Simulation summary

Q: What does PBEsol ΔSCF on r²SCAN+rVV10 geometries give for a C atom (in a molecule with no bond to the surface; bonded to 3 H and C; one of 2 alike) of intact adsorbed acetone on Si(100)-(2×1), with one OH and one H on each dimer, and every OH on the same side of the row (coverage 0.85 per nm²) (remark: not checked against measurements; the surface is metastable, as it has a lower form; at best metastable, as a reacted form is lower)?
A: The C 1s core-level shift (CLS) relative to C bonded to 3 H and C in gas-phase acetone is -0.34 eV.

Task: estimate the r²SCAN result for an In atom (bonded to 5 O; 3.46 Å from the defect) at interstitial H (charge -1; as H on metal; nearest metals Ga at 1.6 Å, Zn at 2.7 Å, Ga at 3.1 Å, Ga at 3.2 Å and Zn at 3.3 Å) in amorphous In-Ga-Zn oxide (In:Ga:Zn = 1:4:1) (remark: not checked against measurements; a learned potential made the glass; usually not the lowest form at this charge; without the cell's charged background, about 0.2 eV higher per unit of positive charge; with the core hole its sign may differ).
Answer: initial-state indium 1s core-electron binding energy minus its mean value in the film without defects 0.35 eV and In 1s binding energy shift in the initial-state approximation, relative to the same atom without the defect -0.03 eV

Q: What does LAK on r²SCAN geometries give for an O atom (bonded to 3 In and 1 Zn at 1.94 to 2.33 Å) in a-InZnO (In:Zn = 2:1) (quenched structure 3, no defects) (remark: such values missed their lab check; a learned potential made the glass; the sign means little, as η is near 1)?
A: The ¹⁷O C_Q is -1.99 MHz.

Task: estimate the ωB97X-D3(BJ) result for gaseous Rh(iPr-amd)(C2H4)⁺ (doublet, cation of: (N,N'-diisopropylacetamidinato)(ethylene)rhodium).
Answer: q_Hirshfeld(Rh) 0.47 e, Hirshfeld charge on the N,N'-di(propan-2-yl)ethanimidamidato ligand 0.43 e, Hirshfeld charge on the C2H4 ligand 0.10 e, Hirshfeld ρs(Rh) 0.60, Hirshfeld spin population on the N,N'-diisopropylacetamidinato ligand 0.40 and Hirshfeld spin population on the C2H4 ligand -0.01